Relaxed structures from a DFT study of these cases:
- an O vacancy with added H near the interface of amorphous SiO2 on amorphous InGaZnO4
- an O vacancy near the interface of amorphous SiO2 on amorphous InGaZnO4

They can include metastable forms and reference structures, such as a clean host or a free molecule. Learned potentials proposed many of the starting structures, and made any amorphous part.

A periodic cell (Ga20HIn20O149Si35Zn20, charge +1), relaxed in r2SCAN:
245
Lattice="11 0 0 0 11 0 0 0 26.3236" pbc="T T T"
Si 9.292 9.996 0.032
O 9.768 0.491 0.138
O 6.959 4.513 0.078
O 7.603 9.938 0.133
O 6.758 1.866 0.401
Zn 8.913 2.096 0.507
O 4.672 3.758 0.488
Zn 0.449 5.782 0.569
O 1.503 7.532 0.586
Ga 6.294 0.138 0.726
O 2.188 2.528 0.737
O 2.213 10.494 0.837
In 5.441 5.78 0.942
O 9.551 6.07 0.888
O 6.709 7.424 1.089
O 9.971 9.075 1.205
In 8.658 7.548 1.929
Zn 2.978 3.908 2.007
Ga 0.862 8.703 1.981
O 9.087 3.167 2.096
In 1.945 1.019 2.227
O 1.047 4.747 2.19
O 6.036 10.756 2.479
O 4.302 5.382 2.667
Ga 10.691 3.598 2.847
Zn 4.597 9.371 2.762
O 2.669 8.453 2.881
O 6.003 2.836 3.143
O 10.871 7.452 3.101
O 0.729 10.256 3.138
O 0.459 2.01 3.321
Zn 7.865 2.467 3.385
O 3.517 10.926 3.382
O 3.145 2.544 3.451
Zn 3.641 6.972 3.749
O 8.132 8.535 3.685
Ga 5.556 4.496 3.795
O 7.016 5.62 3.895
Zn 0.755 5.902 3.941
Zn 7.397 10.284 3.866
In 5.048 1.21 4.028
O 8.546 0.834 4.208
Ga 2.224 9.855 4.19
O 5.117 8.19 4.271
O 10.329 4.504 4.482
In 10.631 0.618 4.66
In 9.914 8.181 4.828
O 2.395 6.122 4.931
Zn 6.813 7.388 4.887
Ga 2.558 2.212 5.186
O 6.159 10.876 5.28
O 1.741 0.564 5.404
In 8.379 4.923 5.389
O 4.758 4.59 5.45
O 7.255 3.149 5.573
O 2.655 9.01 5.732
O 10.594 9.839 5.76
O 4.26 1.897 5.924
O 8.567 6.941 5.869
Zn 5.012 9.305 5.985
O 0.178 6.993 6.099
O 10.091 1.862 6.309
O 1.855 3.562 6.274
Zn 10.862 3.651 6.336
Ga 3.146 4.986 6.29
In 7.911 1.249 6.352
Ga 1.876 7.533 6.527
Ga 5.627 3.514 6.742
O 6.208 7.946 6.944
O 9.446 4.767 7.289
In 1.998 10.493 7.27
O 3.006 6.396 7.445
O 8.185 10.5 7.436
Ga 9.997 6.616 7.517
O 6.133 1.832 7.623
Zn 10.049 9.825 7.637
O 4.246 10.153 7.588
Ga 4.504 0.974 7.677
O 6.592 4.918 7.656
O 3.994 3.909 7.901
Ga 7.515 8.841 7.875
O 2.741 1.273 8.203
O 1.554 8.623 8.183
Zn 10.348 1.664 8.349
O 9.211 8.125 8.278
Zn 5.675 6.617 8.371
O 0.311 0.003 8.471
O 8.484 2.232 8.461
Ga 2.385 3.04 8.457
Ga 7.962 4.041 8.603
O 0.55 3.253 8.751
O 0.362 6.157 8.778
Ga 6.817 1.485 9.419
In 2.284 6.97 9.405
O 4.35 7.643 9.488
O 6.847 9.125 9.585
O 5.029 0.73 9.707
Ga 10.781 4.679 9.671
Zn 4.828 4.115 9.833
In 4.762 9.625 9.751
O 6.616 3.321 9.927
O 8.945 4.916 9.93
Zn 0.925 9.67 9.988
O 3.121 3.051 10.251
O 6.302 6.146 10.413
O 3.492 5.571 10.582
O 2.843 10.143 10.754
O 7.676 0.727 10.866
In 8.373 9.657 10.873
O 10.323 10.354 10.88
In 3.155 1.148 10.995
O 1.389 8.028 11.087
Ga 7.942 5.887 11.211
O 0.547 5.002 11.328
Ga 4.79 6.756 11.301
O 9.78 2.544 11.423
Zn 2.369 4.287 11.54
O 8.985 7.34 11.658
Ga 10.586 0.924 11.839
In 7.744 2.709 11.792
O 1.284 1.626 11.986
O 4.776 8.529 12.024
O 5.72 2.549 12.367
In 0.14 6.952 12.35
Zn 10.577 3.873 12.607
O 7.621 4.686 12.579
In 2.703 8.964 12.717
O 7.585 9.511 12.797
O 3.614 1.149 13.083
O 4.592 5.756 13.066
O 9.942 0.099 13.441
O 2.2 6.899 13.383
Si 5.125 1.568 13.55
O 2.479 4.198 13.476
Zn 8.53 7.952 13.541
Ga 5.782 9.226 13.498
O 10.224 5.546 13.627
O 5.946 0.163 13.657
Zn 7.924 0.257 13.652
O 10.416 8.434 13.742
O 1.387 10.192 13.778
In 5.979 4.254 13.892
Si 3.139 5.663 13.877
In 1.902 2.059 14.007
O 8.221 2.15 13.998
O 10.864 2.741 14.15
Si 10.853 9.933 14.182
O 6.687 7.808 14.413
O 4.111 9.22 14.49
O 5.132 2.557 14.805
Si 9.462 2.605 14.961
Si 9.777 5.501 15.177
O 9.091 4.084 15.533
O 6.373 5.347 15.533
O 3.46 5.708 15.469
O 8.687 6.693 15.451
Si 7.033 6.772 15.627
O 10.415 10.118 15.76
O 2.022 2.002 16.008
Si 4.083 9.697 16.049
O 0.094 5.703 16.084
O 9.701 1.638 16.234
O 5.398 10.613 16.272
O 2.767 10.516 16.461
O 7.919 10.793 16.498
Si 9.514 0.097 16.677
O 4.448 3.773 17.018
Si 3.635 5.147 16.972
Si 2.46 0.969 17.131
O 6.67 7.434 17.062
O 4.229 8.472 17.086
Si 6.525 0.191 17.244
O 6.333 1.796 17.434
O 2.148 4.927 17.595
Si 0.642 5.516 17.577
Si 4.955 2.534 17.869
Si 5.268 7.52 17.865
O 3.791 1.432 17.968
O 4.471 6.121 17.978
O 0.679 7.021 18.213
O 9.874 10.953 18.239
O 1.35 0.774 18.29
H 8.479 3.338 18.422
O 10.666 4.598 18.472
O 6.441 10.534 18.727
Si 10.994 0.723 19.131
Si 9.678 3.565 19.226
O 5.696 8.075 19.343
O 5.246 3.132 19.399
O 10.477 2.195 19.535
Si 1.255 7.35 19.66
O 2.689 8.1 19.662
Si 5.872 9.601 19.903
O 1.523 5.88 20.35
O 4.369 9.995 20.411
O 0.242 8.243 20.534
O 0.199 10.907 20.503
O 2.831 3.431 20.599
Si 4.468 3.531 20.705
O 9.208 4.189 20.671
Si 3.337 8.881 20.934
O 4.221 5.279 21.038
Si 2.457 4.911 21.148
O 6.772 9.749 21.226
Si 0.572 9.614 21.365
O 2.152 9.601 21.745
O 4.019 7.731 21.895
O 5.105 3.004 22.049
O 6.436 6.554 22.113
Si 8.939 3.898 22.227
Si 4.848 6.401 22.202
O 7.691 2.882 22.445
O 2.087 4.978 22.689
O 8.73 7.918 22.744
O 10.771 9.592 22.742
Si 6.758 10.279 22.775
O 6.108 0.768 22.907
O 10.305 3.408 22.935
Si 6.266 2.363 23.014
O 8.548 5.295 23.02
Si 7.73 6.713 23.106
O 8.326 10.491 23.151
Si 9.357 9.279 23.41
O 4.438 5.655 23.583
O 6.059 9.195 23.729
Si 2.951 5.117 24.059
O 5.941 2.916 24.494
Si 10.607 3.42 24.544
O 7.353 6.773 24.684
O 0.752 2.32 24.837
O 2.956 3.674 24.759
O 2.341 6.345 24.896
O 9.588 9.129 24.997
O 3.025 0.937 25.1
O 10.943 4.906 25.138
O 2.824 9.091 25.108
O 9.143 3.16 25.231
Si 2.255 2.351 25.45
In 8.697 5.261 25.563
In 6.167 8.431 25.625
Si 2.74 7.623 25.83
Si 3.198 10.498 25.887
Si 6.019 3.205 26.099
O 4.287 7.322 26.306
O 4.816 10.305 26.267

A periodic cell (Ga20HIn20O149Si35Zn20, net moment 1 μB), relaxed in r2SCAN:
245
Lattice="11 0 0 0 11 0 0 0 26.3236" pbc="T T T"
Si 9.289 9.986 0.03
O 9.776 0.48 0.106
O 6.952 4.517 0.07
O 7.602 9.944 0.115
O 6.771 1.868 0.388
Zn 8.927 2.085 0.494
O 4.669 3.744 0.481
Zn 0.454 5.787 0.57
O 1.492 7.547 0.571
Ga 6.297 0.142 0.722
O 2.175 2.538 0.73
O 2.237 10.517 0.828
O 9.561 6.07 0.892
In 5.43 5.784 0.952
O 6.711 7.422 1.079
O 9.957 9.07 1.21
Zn 2.966 3.915 2.014
In 8.651 7.531 1.955
Ga 0.845 8.693 1.994
O 9.091 3.172 2.07
In 1.948 1.023 2.229
O 1.047 4.755 2.187
O 6.034 10.759 2.471
O 4.286 5.379 2.668
Ga 10.689 3.603 2.839
Zn 4.597 9.367 2.762
O 2.645 8.449 2.881
O 6.004 2.845 3.138
O 10.855 7.449 3.109
O 0.723 10.262 3.131
O 0.453 2.014 3.312
O 3.143 2.543 3.449
Zn 7.865 2.468 3.36
O 3.517 10.921 3.383
Zn 3.632 6.973 3.744
O 8.122 8.535 3.705
Ga 5.556 4.505 3.795
O 7.014 5.633 3.891
Zn 0.749 5.903 3.948
Zn 7.393 10.289 3.863
In 5.047 1.217 4.025
O 8.544 0.842 4.195
Ga 2.218 9.855 4.187
O 5.104 8.191 4.27
O 10.329 4.503 4.479
In 10.624 0.621 4.656
In 9.905 8.187 4.843
O 2.388 6.129 4.938
Zn 6.803 7.39 4.897
Ga 2.553 2.218 5.185
O 6.157 10.883 5.281
O 1.735 0.571 5.4
In 8.38 4.924 5.383
O 4.754 4.595 5.452
O 7.243 3.156 5.586
O 2.65 9.016 5.734
O 10.606 9.844 5.769
O 4.253 1.9 5.925
O 8.566 6.939 5.896
Zn 5.003 9.311 5.978
O 0.175 6.995 6.111
In 7.896 1.246 6.342
O 10.08 1.862 6.31
O 1.849 3.564 6.282
Zn 10.854 3.651 6.33
Ga 3.142 4.989 6.291
Ga 1.875 7.535 6.527
Ga 5.626 3.518 6.743
O 6.196 7.946 6.938
O 9.44 4.763 7.301
In 1.984 10.498 7.265
O 8.177 10.503 7.442
O 3.006 6.398 7.45
Ga 9.982 6.62 7.521
O 6.126 1.831 7.631
Zn 10.039 9.832 7.639
O 4.241 10.157 7.589
Ga 4.496 0.978 7.671
O 6.58 4.92 7.675
O 3.99 3.91 7.905
Ga 7.508 8.838 7.866
O 2.737 1.271 8.216
O 1.559 8.627 8.193
Zn 10.342 1.666 8.345
O 9.204 8.132 8.3
Zn 5.66 6.615 8.36
O 0.305 0.005 8.48
O 8.477 2.228 8.474
Ga 2.379 3.042 8.458
Ga 7.963 4.041 8.6
O 0.546 3.248 8.765
O 0.349 6.165 8.793
Ga 6.817 1.48 9.421
In 2.28 6.965 9.407
O 4.348 7.639 9.494
O 6.835 9.122 9.578
O 5.029 0.73 9.72
Ga 10.777 4.678 9.672
In 4.753 9.626 9.733
Zn 4.826 4.119 9.822
O 6.612 3.317 9.936
O 8.941 4.898 9.949
Zn 0.929 9.664 9.979
O 3.12 3.052 10.257
O 6.304 6.147 10.427
O 3.49 5.571 10.594
In 8.378 9.649 10.841
O 2.842 10.139 10.762
O 7.678 0.726 10.881
O 10.33 10.338 10.893
In 3.163 1.145 10.99
O 1.39 8.025 11.097
Ga 7.942 5.885 11.216
O 0.545 4.997 11.335
Ga 4.79 6.758 11.299
O 9.784 2.535 11.437
Zn 2.368 4.284 11.542
O 8.995 7.332 11.662
Ga 10.594 0.914 11.835
In 7.747 2.725 11.777
O 1.289 1.617 11.994
O 4.773 8.522 12.036
In 0.137 6.946 12.348
O 5.729 2.55 12.384
Zn 10.581 3.865 12.612
O 7.626 4.689 12.594
In 2.7 8.96 12.708
O 7.579 9.505 12.77
O 3.62 1.148 13.09
O 4.593 5.754 13.08
O 9.95 0.097 13.447
O 2.196 6.896 13.395
O 2.48 4.195 13.484
Zn 8.531 7.962 13.528
Ga 5.785 9.225 13.492
Zn 7.929 0.266 13.579
Si 5.13 1.565 13.56
O 10.225 5.539 13.635
O 5.952 0.16 13.666
O 10.414 8.428 13.752
O 1.393 10.181 13.795
In 5.978 4.252 13.892
Si 3.138 5.661 13.882
In 1.906 2.056 14.006
O 8.224 2.146 13.999
O 10.871 2.741 14.164
Si 10.856 9.928 14.186
O 6.708 7.821 14.426
O 4.119 9.216 14.496
O 5.134 2.551 14.819
Si 9.463 2.597 14.963
Si 9.779 5.491 15.182
O 9.093 4.074 15.543
O 6.37 5.354 15.534
O 3.455 5.71 15.478
O 8.696 6.682 15.476
Si 7.044 6.773 15.632
O 10.419 10.112 15.767
O 2.025 1.997 16.012
Si 4.09 9.695 16.049
O 0.102 5.689 16.086
O 9.7 1.632 16.24
O 5.399 10.617 16.279
O 2.774 10.511 16.47
O 7.924 10.781 16.522
Si 9.517 0.091 16.68
O 4.454 3.776 17.022
Si 3.64 5.149 16.975
Si 2.469 0.966 17.133
O 6.678 7.431 17.071
O 4.237 8.472 17.091
Si 6.529 0.192 17.249
O 6.342 1.799 17.436
O 2.155 4.925 17.606
Si 0.648 5.511 17.577
Si 4.963 2.535 17.868
Si 5.274 7.519 17.868
O 3.799 1.433 17.969
O 4.475 6.122 17.985
O 0.681 7.019 18.21
O 9.887 10.947 18.242
O 1.365 0.768 18.299
H 8.495 3.321 18.403
O 10.674 4.596 18.476
O 6.433 10.541 18.734
Si 0.005 0.717 19.132
Si 9.684 3.555 19.218
O 5.698 8.077 19.347
O 5.253 3.133 19.398
O 10.491 2.191 19.534
Si 1.259 7.351 19.655
O 2.689 8.109 19.656
Si 5.873 9.602 19.907
O 1.534 5.882 20.342
O 4.371 9.995 20.419
O 0.245 8.24 20.532
O 0.204 10.903 20.507
O 2.837 3.432 20.594
Si 4.474 3.53 20.704
O 9.2 4.175 20.656
Si 3.338 8.879 20.935
O 4.229 5.277 21.035
Si 2.466 4.913 21.144
O 6.781 9.752 21.222
Si 0.573 9.608 21.369
O 2.152 9.596 21.747
O 4.015 7.725 21.889
O 5.108 2.995 22.045
O 6.438 6.557 22.104
Si 8.938 3.894 22.217
Si 4.853 6.401 22.203
O 7.692 2.874 22.435
O 2.091 4.984 22.681
O 8.734 7.915 22.731
O 10.772 9.585 22.744
Si 6.763 10.273 22.776
O 6.113 0.763 22.905
O 10.307 3.41 22.92
Si 6.27 2.358 23.015
O 8.548 5.294 22.99
Si 7.734 6.709 23.1
O 8.332 10.485 23.151
Si 9.357 9.27 23.414
O 4.439 5.655 23.58
O 6.063 9.182 23.716
Si 2.946 5.134 24.059
O 5.945 2.918 24.488
Si 10.609 3.43 24.533
O 7.361 6.768 24.674
O 0.755 2.329 24.817
O 2.948 3.695 24.76
O 2.335 6.377 24.867
O 9.587 9.109 24.996
O 3.028 0.957 25.082
O 10.948 4.914 25.123
O 2.822 9.111 25.095
O 9.146 3.163 25.217
Si 2.253 2.364 25.448
In 8.697 5.263 25.58
In 6.163 8.432 25.627
Si 2.732 7.644 25.821
Si 3.208 10.518 25.874
Si 6.02 3.204 26.098
O 4.828 10.325 26.229
O 4.276 7.331 26.298

A periodic cell (Ga20HIn20O149Si35Zn20, charge -1), relaxed in r2SCAN:
245
Lattice="11 0 0 0 11 0 0 0 26.3236" pbc="T T T"
O 6.862 4.546 0
O 7.606 9.984 0.127
Si 9.294 10.043 0.089
O 9.773 0.533 0.265
O 6.736 1.893 0.367
O 4.614 3.727 0.524
O 1.504 7.516 0.505
Zn 8.859 2.119 0.571
Zn 0.455 5.788 0.602
Ga 6.277 0.166 0.726
O 2.115 2.528 0.712
O 2.168 10.499 0.796
In 5.382 5.809 0.957
O 9.565 6.05 0.978
O 6.659 7.461 1.129
O 9.952 9.053 1.211
Zn 2.967 3.898 1.997
In 8.623 7.537 1.987
Ga 0.86 8.69 1.964
O 9.044 3.233 2.117
In 1.909 1.014 2.214
O 1.053 4.748 2.195
O 6.047 10.781 2.475
O 4.266 5.387 2.68
Zn 4.622 9.363 2.735
O 2.643 8.444 2.845
Ga 10.674 3.617 2.853
O 5.998 2.864 3.141
O 10.885 7.459 3.111
O 0.72 10.259 3.127
O 0.423 2.014 3.301
O 3.515 10.915 3.337
O 3.127 2.531 3.433
Zn 7.859 2.501 3.445
Zn 3.632 6.986 3.738
O 8.132 8.55 3.742
Ga 5.56 4.529 3.789
O 7.022 5.657 3.906
Zn 0.767 5.907 3.943
Zn 7.394 10.302 3.875
In 5.035 1.221 4.002
O 8.55 0.844 4.215
Ga 2.229 9.847 4.16
O 5.103 8.203 4.257
O 10.345 4.52 4.498
In 10.63 0.618 4.662
O 2.397 6.144 4.949
Zn 6.804 7.405 4.908
In 9.934 8.193 4.851
Ga 2.555 2.229 5.176
O 6.144 10.897 5.281
O 1.748 0.579 5.385
In 8.391 4.947 5.395
O 4.765 4.601 5.453
O 7.268 3.157 5.583
O 2.659 9.021 5.717
O 10.642 9.846 5.793
O 4.258 1.911 5.917
O 8.589 6.96 5.938
Zn 4.997 9.32 5.957
O 0.189 6.998 6.133
In 7.901 1.237 6.35
O 10.092 1.863 6.32
O 1.859 3.568 6.291
Zn 10.858 3.655 6.327
Ga 3.153 4.992 6.29
Ga 1.896 7.536 6.52
Ga 5.635 3.511 6.732
O 6.186 7.937 6.918
In 1.976 10.503 7.245
O 9.446 4.76 7.324
O 8.177 10.487 7.439
O 3.034 6.404 7.452
Ga 9.985 6.63 7.533
Ga 4.505 0.977 7.648
O 6.133 1.83 7.633
O 4.243 10.156 7.579
O 6.586 4.911 7.675
Zn 10.039 9.833 7.65
Ga 7.51 8.814 7.845
O 4.002 3.912 7.906
O 2.752 1.266 8.22
O 1.585 8.627 8.195
Zn 10.357 1.666 8.342
Zn 5.627 6.598 8.32
O 9.207 8.138 8.345
O 0.316 0.004 8.486
O 8.483 2.208 8.49
Ga 2.391 3.04 8.451
Ga 7.973 4.029 8.595
O 0.558 3.241 8.776
O 0.347 6.168 8.813
Ga 6.828 1.461 9.434
In 2.286 6.955 9.404
O 4.358 7.623 9.496
O 6.825 9.109 9.554
O 5.048 0.718 9.723
Ga 10.779 4.669 9.672
In 4.751 9.616 9.7
Zn 4.839 4.12 9.813
O 6.622 3.304 9.94
O 8.942 4.862 9.972
Zn 0.951 9.648 9.964
O 3.138 3.045 10.255
O 6.304 6.119 10.44
O 3.49 5.566 10.603
In 8.399 9.601 10.784
O 2.855 10.123 10.756
O 7.699 0.71 10.915
O 10.345 10.304 10.883
In 3.18 1.131 10.964
O 1.401 8.009 11.105
Ga 7.943 5.869 11.218
O 0.547 4.977 11.343
Ga 4.794 6.749 11.294
O 9.8 2.519 11.441
Zn 2.374 4.27 11.531
O 9.015 7.302 11.655
Ga 10.602 0.89 11.803
In 7.764 2.745 11.761
O 1.298 1.593 11.977
O 4.767 8.495 12.052
In 0.145 6.917 12.342
O 5.751 2.54 12.389
Zn 10.604 3.835 12.621
O 7.637 4.689 12.618
In 2.704 8.94 12.697
O 7.566 9.472 12.712
O 3.636 1.134 13.073
O 4.59 5.732 13.095
O 9.957 0.076 13.422
Zn 7.928 0.268 13.415
O 2.191 6.875 13.414
O 2.472 4.175 13.479
Zn 8.531 7.96 13.497
Ga 5.79 9.213 13.484
Si 5.143 1.551 13.555
O 5.962 0.142 13.659
O 10.246 5.506 13.656
O 10.413 8.403 13.738
O 1.397 10.158 13.794
In 5.978 4.239 13.896
Si 3.133 5.637 13.884
In 1.918 2.035 13.975
O 8.232 2.113 13.987
O 10.879 2.708 14.18
Si 10.855 9.905 14.159
O 6.737 7.82 14.426
O 4.128 9.204 14.509
O 5.136 2.536 14.817
Si 9.462 2.551 14.96
Si 9.765 5.446 15.187
O 6.355 5.357 15.538
O 3.435 5.673 15.487
O 8.701 6.643 15.495
O 9.086 4.027 15.552
Si 7.053 6.766 15.631
O 10.411 10.071 15.741
O 2.085 2.01 15.978
O 0.077 5.633 16.123
Si 4.098 9.691 16.056
O 9.694 1.585 16.245
O 5.398 10.624 16.284
O 2.77 10.5 16.481
O 7.924 10.733 16.562
Si 9.513 0.038 16.661
Si 3.668 5.141 16.986
Si 2.508 0.982 17.102
O 4.448 3.754 17.052
O 6.699 7.44 17.065
O 4.252 8.48 17.111
Si 6.529 0.189 17.258
O 6.367 1.798 17.427
O 2.175 4.964 17.649
Si 0.679 5.539 17.583
Si 4.989 2.522 17.904
Si 5.301 7.523 17.873
O 3.827 1.407 17.96
O 4.51 6.124 17.964
O 0.622 7.028 18.23
O 9.944 10.846 18.215
O 1.363 0.878 18.255
O 10.73 4.573 18.532
O 6.424 10.556 18.75
Si 0.027 0.662 19.076
O 5.734 8.081 19.346
O 5.284 3.071 19.418
O 10.339 2.102 19.46
O 2.639 8.1 19.633
Si 10.327 3.644 19.736
Si 1.193 7.394 19.678
Si 5.869 9.607 19.917
O 4.35 9.964 20.394
O 2.931 3.709 20.469
O 1.361 5.969 20.456
O 0.187 8.341 20.505
O 0.314 10.971 20.491
Si 4.571 3.741 20.674
O 9.166 4.154 20.698
H 0.559 3.683 20.829
O 4.92 5.315 20.84
Si 3.347 8.823 20.916
Si 1.79 4.606 21.123
O 6.766 9.775 21.238
Si 0.607 9.66 21.375
O 4.034 7.657 21.808
O 2.174 9.545 21.755
O 4.931 2.952 22.026
Si 4.947 6.355 22.084
Si 8.816 3.943 22.299
O 6.474 6.787 22.296
O 7.526 3.003 22.441
O 1.893 4.785 22.687
O 10.799 9.729 22.737
O 8.832 7.999 22.798
Si 6.765 10.325 22.784
O 6.087 0.798 22.881
O 10.189 3.393 22.947
Si 6.107 2.397 22.996
O 8.553 5.385 22.99
O 8.342 10.573 23.12
Si 7.8 6.831 23.199
O 4.351 5.542 23.371
Si 9.397 9.396 23.434
O 6.105 9.26 23.77
Si 2.89 5.094 23.95
O 5.806 2.908 24.49
Si 10.56 3.426 24.564
O 2.322 6.403 24.702
O 0.728 2.333 24.772
O 2.918 3.71 24.768
O 7.5 6.862 24.785
O 9.656 9.282 25.007
O 2.995 0.956 25.072
O 10.91 4.909 25.141
O 2.814 9.117 25.058
O 9.106 3.158 25.258
Si 2.222 2.368 25.433
In 8.684 5.26 25.68
Si 2.72 7.62 25.724
In 6.157 8.459 25.657
Si 3.172 10.514 25.866
Si 5.941 3.211 26.092
O 4.266 7.292 26.189
O 4.789 10.337 26.26

A periodic cell (Ga20HIn20O149Si35Zn20, net moment 1 μB), relaxed in r2SCAN:
245
Lattice="11 0 0 0 11 0 0 0 26.3236" pbc="T T T"
O 6.914 4.55 0.029
Si 9.318 10.088 0.099
O 4.762 10.303 0.072
O 7.628 9.986 0.184
O 9.771 0.563 0.408
O 6.723 1.903 0.399
Zn 8.849 2.161 0.599
O 4.655 3.783 0.551
Zn 0.474 5.781 0.58
O 1.552 7.497 0.566
Ga 6.285 0.171 0.739
O 2.181 2.508 0.733
O 2.114 10.443 0.828
In 5.448 5.811 0.96
O 9.573 6.035 0.975
O 6.695 7.475 1.165
O 10.011 9.059 1.175
In 8.68 7.571 1.924
Ga 0.917 8.738 1.925
Zn 3.017 3.892 1.977
In 1.913 1.018 2.212
O 9.059 3.233 2.183
O 1.076 4.742 2.2
O 6.067 10.794 2.502
O 4.32 5.411 2.689
Zn 4.628 9.386 2.715
Ga 10.7 3.623 2.869
O 2.715 8.469 2.854
O 10.94 7.487 3.095
O 6.014 2.851 3.164
O 0.741 10.259 3.153
O 0.462 2.028 3.337
O 3.524 10.94 3.339
O 3.155 2.549 3.445
Zn 7.873 2.494 3.479
O 8.174 8.554 3.691
Ga 5.569 4.514 3.799
Zn 3.673 6.999 3.752
O 7.03 5.635 3.92
Zn 0.804 5.921 3.91
Zn 7.416 10.294 3.873
In 5.052 1.214 4.016
O 8.567 0.834 4.24
Ga 2.257 9.857 4.168
O 5.148 8.224 4.262
O 10.368 4.538 4.505
In 10.652 0.62 4.668
In 9.964 8.193 4.815
O 2.425 6.143 4.936
Zn 6.843 7.409 4.881
Ga 2.572 2.222 5.175
O 6.174 10.891 5.288
O 1.766 0.57 5.4
In 8.408 4.944 5.393
O 4.778 4.593 5.459
O 7.296 3.155 5.578
O 2.665 9.016 5.718
O 10.595 9.852 5.784
O 4.273 1.901 5.921
O 8.602 6.962 5.871
Zn 5.04 9.316 5.976
O 0.203 7.005 6.108
O 10.12 1.872 6.315
O 1.879 3.569 6.276
Zn 10.883 3.664 6.335
Ga 3.166 4.991 6.287
In 7.934 1.243 6.365
Ga 1.904 7.535 6.521
Ga 5.644 3.511 6.742
O 6.223 7.94 6.943
O 9.463 4.774 7.296
In 2.006 10.494 7.26
O 3.028 6.396 7.447
Ga 10.012 6.628 7.512
O 8.179 10.504 7.477
O 6.148 1.832 7.617
O 4.257 10.147 7.576
Ga 4.521 0.967 7.667
O 6.609 4.913 7.658
Zn 10.049 9.835 7.659
O 4.017 3.912 7.906
Ga 7.526 8.829 7.887
O 2.759 1.271 8.204
O 1.579 8.624 8.182
Zn 10.375 1.669 8.347
O 9.225 8.126 8.293
Zn 5.674 6.605 8.365
O 0.332 0.005 8.472
O 8.503 2.222 8.455
Ga 2.409 3.042 8.453
Ga 7.974 4.028 8.604
O 0.572 3.257 8.746
O 0.37 6.161 8.781
Ga 6.838 1.462 9.41
In 2.293 6.965 9.403
O 4.362 7.626 9.488
O 6.848 9.079 9.599
O 5.046 0.71 9.688
Ga 10.785 4.678 9.66
In 4.769 9.608 9.741
Zn 4.853 4.108 9.843
O 6.636 3.296 9.926
O 8.951 4.904 9.93
Zn 0.937 9.649 9.982
O 3.143 3.04 10.248
O 6.281 6.09 10.422
O 3.481 5.561 10.58
O 2.852 10.117 10.736
O 10.319 10.321 10.85
O 7.684 0.689 10.854
In 8.372 9.614 10.895
In 3.155 1.125 10.962
O 1.392 8.006 11.089
Ga 7.929 5.845 11.217
O 0.543 4.973 11.322
Ga 4.781 6.73 11.314
O 9.773 2.518 11.406
Zn 2.371 4.269 11.531
O 8.967 7.302 11.653
Ga 10.576 0.894 11.809
In 7.742 2.66 11.806
O 1.276 1.594 11.946
O 4.766 8.5 12.033
O 5.714 2.503 12.346
In 0.145 6.909 12.344
Zn 10.572 3.836 12.602
O 7.613 4.644 12.584
In 2.7 8.935 12.723
O 7.58 9.473 12.819
O 3.606 1.104 13.047
O 4.578 5.717 13.068
O 9.929 0.061 13.399
O 2.194 6.865 13.384
Si 5.11 1.53 13.531
O 2.461 4.167 13.461
Zn 8.519 7.895 13.543
Ga 5.763 9.191 13.518
O 10.23 5.501 13.627
O 5.931 0.126 13.653
Zn 7.911 0.209 13.692
O 10.411 8.395 13.691
O 1.371 10.169 13.755
In 5.963 4.216 13.895
Si 3.125 5.624 13.887
In 1.896 2.02 13.97
O 8.213 2.101 13.996
O 10.854 2.687 14.132
Si 10.835 9.894 14.14
O 6.652 7.743 14.383
O 4.085 9.193 14.504
O 5.1 2.527 14.778
Si 9.461 2.548 14.962
Si 9.764 5.45 15.175
O 8.665 6.648 15.407
O 9.082 4.029 15.518
O 6.364 5.297 15.537
O 3.442 5.656 15.474
Si 7.012 6.728 15.614
O 10.36 10.037 15.703
O 2.078 1.992 15.951
O 0.057 5.666 16.103
Si 4.051 9.671 16.07
O 9.708 1.553 16.208
O 5.37 10.583 16.27
O 2.727 10.487 16.479
O 7.885 10.763 16.471
Si 9.489 0.014 16.65
O 4.378 3.727 17.044
Si 3.614 5.126 16.998
O 6.666 7.423 17.029
Si 2.45 0.972 17.11
O 4.215 8.445 17.101
Si 6.497 0.18 17.238
O 6.298 1.78 17.391
O 2.12 5.001 17.629
Si 0.593 5.521 17.609
Si 4.933 2.507 17.914
Si 5.278 7.497 17.866
O 3.772 1.386 17.969
O 4.499 6.094 17.957
O 1.262 0.896 18.204
O 0.527 7.026 18.23
O 9.902 10.78 18.188
O 10.64 4.536 18.47
O 6.442 10.532 18.723
Si 10.913 0.721 19.043
O 10.115 2.1 19.296
O 5.739 8.068 19.32
O 5.271 3.054 19.41
Si 1.046 7.386 19.699
O 2.562 7.972 19.679
Si 10.438 3.606 19.782
Si 5.821 9.602 19.883
O 4.269 9.942 20.239
O 0.102 8.458 20.442
O 0.269 0.072 20.475
O 3.015 3.97 20.485
O 1.047 5.972 20.527
H 0.639 3.506 20.604
Si 4.638 3.807 20.667
O 9.202 4.156 20.711
O 5.22 5.319 20.863
Si 3.309 8.806 20.866
Si 2.297 5.231 21.24
Si 0.578 9.745 21.321
O 6.64 9.787 21.256
O 2.147 9.565 21.694
O 4.136 7.758 21.795
O 4.946 2.983 22.023
Si 4.969 6.386 22.069
Si 8.856 3.96 22.277
O 6.473 6.878 22.405
O 7.55 3.034 22.482
O 10.805 9.797 22.715
O 1.874 4.814 22.756
O 8.874 8.014 22.841
Si 6.725 10.358 22.786
O 6.076 0.838 22.909
Si 6.122 2.44 22.987
O 10.188 3.384 22.995
O 8.564 5.384 23.066
O 8.316 10.583 23.067
Si 7.832 6.849 23.224
O 4.375 5.574 23.386
Si 9.408 9.451 23.404
O 6.085 9.35 23.852
Si 2.927 5.06 23.966
O 5.817 2.935 24.505
Si 10.583 3.414 24.575
O 0.741 2.319 24.837
O 2.976 3.657 24.778
O 7.558 6.908 24.834
O 2.394 6.311 24.853
O 9.669 9.408 24.99
O 3 0.906 25.13
O 2.843 9.072 25.108
O 10.928 4.902 25.174
O 9.138 3.16 25.312
Si 2.251 2.345 25.439
In 8.724 5.264 25.62
In 6.208 8.456 25.661
Si 2.775 7.581 25.785
Si 3.164 10.469 25.915
Si 5.965 3.232 26.089
O 4.329 7.312 26.269
